[r2SCAN] La6Ni6P17 in I-43m: mean on-site interatomic force constant (IFC) for La = 97 N/m, mean on-site interatomic force constant (IFC) for Ni = 184 N/m, mean on-site interatomic force constant (IFC) for P = 180 N/m
[r2SCAN+rVV10] VPS4 in C2/m: energy above the convex hull = 0.0 meV atom⁻¹, atomisation energy per atom = 4.14 eV per atom, ρ = 2.83 g/cc